Calculated properties

| formula | space group | theory | energy of formation [eV per atom] |
|---|---|---|---|
| cubic AlTi3C4 | Pm-3m | r²SCAN | -0.6 |